With hybrid DFT (HSE06), we obtain for a (101̄0) slab of Y₃CuGa₂Al₃ [P6̄2m, No. 189] (film thickness 12.0 Å) a density of states within about 0.2 eV of the Fermi energy of 0.327 states/eV per atom.
Calculations on a neutral Th vacancy in ThRhSb [F-43m] (24-atom cell) with DFT (r2SCAN) yield a mean radial displacement of the defect's first coordination shell (positive outward) of 0.085 Å and a largest displacement of a host atom of 0.085 Å.
Calculations on a (100) slab of SrCrMn₂F₈ [Cmmm, No. 65] (film thickness 7.0 Å) with HSEsol (remark: not the ground state) yield an ionization energy of 5.29 eV.
With hybrid DFT (HSE06), we obtain for a (112̄0) slab of BaMnWO₆ [P312, No. 149] (film thickness 7.6 Å) a magnetic moment of 0.33 μ_B/atom.
With r2SCAN+rVV10, we obtain for neutral antisite Pd on the Pt sublattice in PtPd₂Ni₅ [Pmm2, No. 25] (32-atom cell, chemical potentials of the pure elements) (remark: doubtful: it includes the strain energy of another functional's geometry) a formation energy E_f of 0.32 eV.
With DFT (r2SCAN), we obtain for BaPb₃SeS₃ [I4/mmm, No. 139] a calculated energy band gap of 1.18 eV.
Calculations on a neutral O vacancy (next to 1 Mo) in TiV2MoO10 [P4] (28-atom cell) with DFT (r2SCAN) yield a net μ_spin per cell of 2 Bohr magnetons.
Calculations on a (110) slab of NbRu₂RhAl₂ [P4mm, No. 99] (film thickness 4.3 Å) with DFT (r2SCAN) yield a γ_surf of 2.27 J/m^2.
Calculations on a neutral Al vacancy (next to 2 As and 2 P) in In2Al3P2As3 [Cm] (30-atom cell, from the pure elements) with DFT (LDA) (remark: doubtful: it includes the strain energy of another functional's geometry) yield a formation energy E_f of 4.48 eV.
With hybrid DFT (HSE06), we obtain for Zn-site Cu in LiZn₂GaO₄ [I4̄2m, No. 121] (1 out of 8) a net μ_spin per cell of 1 Bohr magnetons.
With BLYP, we obtain for CoNi₃Cu₂Al₆ [P4mm, No. 99] a density of states within about 0.4 eV of the Fermi energy of 0.344 states/eV per atom, a spin polarization near the Fermi level of 3.14 % and a largest atomic spin magnetic moment of 0.382 Bohr magnetons.
With DFT (LDA), we obtain for a 2D form of Re₂SSe₃ [P1̄, No. 2] (layer count 1) an EA of 4.19 eV.
Calculations on a neutral Rb monovacancy (site 1 of 2) in Rb₄Zn₂PbSn [Amm2, No. 38] (32 atoms/cell) with hybrid DFT (HSE06) (remark: doubtful) yield a net μ_spin per cell of 1 Bohr magnetons.
Calculations on Sc₂TaRh₉ [P4/mmm, No. 123] with DFT (r2SCAN) yield a density of states within about 0.4 eV of the Fermi energy of 0.831 states/eV per atom.
Calculations on a neutral Ru monovacancy (site 2 of 3) in Sc₄Ru₃Pd [P4/mmm, No. 123] (32-atom cell, chemical potentials of the pure elements) with DFT-PBEsol yield a formation energy E_f of 0.97 eV.
Calculations on Ba8Sr6Ir [R-3] with r2SCAN+D3(BJ)-ATM yield a density of states within about 0.4 eV of the Fermi energy of 1.211 states/eV per atom.
Calculations on Hf-site Ti in HfTaN₂ [P3̄m1, No. 164] (1 out of 9) with AM05 yield a density of states within about 0.4 eV of the Fermi energy of 0.431 states/eV per atom.
With PBEsol+U, we obtain for In₂NbVO₈ [I4̄, No. 82] a calculated energy band gap of 2.11 eV.
With DFT (r2SCAN), we obtain for a (112̄0) slab of CsLiTlBi [R3m, No. 160] (film thickness 4.9 Å) an EA of 2.25 eV.
With HISS, we obtain for YIr₃ [C2/m, No. 12] a density of states within about 0.4 eV of the Fermi energy of 0.560 states/eV per atom.
With HISS, we obtain for the (101) surface of Cu2PSe4 [I-42m] (4.8 Å film) a calculated energy band gap of 0.00 eV.
With AK13, we obtain for CaSrZnBi₂ [Cmc2₁, No. 36] a direction-averaged hole mass m_h (harmonic mean) of 0.182 mₑ.
Calculations on Ga2GeSe [I-42d] with vdW-DF-cx yield an average electron effective mass of 0.02 mₑ.
Calculations on a neutral S vacancy (site 5 of 5) in Hf2Sn2S5Se3 [P3m1] (48-atom cell) with HSE06+D3(BJ) (remark: doubtful: the moment doesn't fit the electron count, so bands are partly filled on this k-mesh) yield a calculated largest spacing between adjacent energy levels near the Fermi level of 0.406 eV, a calculated ε(lowest unoccupied) − ε(highest occupied) of 0.000 eV, a net μ_spin per cell of 1.5 Bohr magnetons and a largest atomic spin magnetic moment of 0.131 Bohr magnetons.
Calculations on VMoSi4 [Cmme] with PET-OMat-S (machine-learned potential) yield a polycrystalline shear modulus in the Voigt-Reuss-Hill approximation of 139.5 GPa, a modulus of elasticity (Hill average) of 335.1 GPa, a highest Gamma-point phonon wavenumber of the calculated cell of 414.1 cm^-1, a Poisson's ratio (Voigt–Reuss–Hill average) of 0.201, a polycrystalline longitudinal sound velocity of 8.297 km s⁻¹ and a transverse sound velocity v_t of the polycrystalline aggregate of 5.076 km s⁻¹.
Calculations on H substituting for O (site 3 of 4) in BaTeO4 [P21/c] (1 in 32) with r2SCAN+D3(BJ)-ATM yield a calculated ε(lowest unoccupied) − ε(highest occupied) of 1.040 eV.
Calculations on the (10-11) surface of hcp Al [P63/mmc] (10.9 Å film) with r2SCAN+D3(BJ)-ATM yield a workfunction of 4.15 eV. Experiment gives Al (phase not stated) a work function of 4.3 eV (typical, very clean surface).
With revTPSS, we obtain for Si-site Co (site 3 of 4) in GeSi₇ [P4̄m2, No. 115] (1 out of 28) a net μ_spin per cell of 0.999 Bohr magnetons and a largest atomic spin magnetic moment of 0.673 Bohr magnetons.
Calculations on a (110) slab of Ag₃Cu₇ [P4mm, No. 99] (film thickness 3.9 Å) with r2SCAN+SOC yield a workfunction of 4.63 eV.
Calculations on a (110) slab of RuRhPt₂Al₄ [P4mm, No. 99] (film thickness 4.3 Å) with r2SCAN+SOC (remark: doubtful) yield a density of states within about 0.2 eV of the Fermi energy of 0.549 states/eV per atom.
Calculations on a neutral Tl vacancy in TlSnCl3 [R3c] (30-atom cell) with hybrid DFT (HSE06) (remark: doubtful) yield a net μ_spin per cell of 0.500 Bohr magnetons and a largest atomic spin magnetic moment of 0.146 Bohr magnetons.
Calculations on a neutral Cu monovacancy in Ta₃Cu₂ [I4/mmm, No. 139] (in the copper-rich limit, using a cell of 25 atoms) with DFT (r2SCAN) yield a formation energy E_f of 1.60 eV.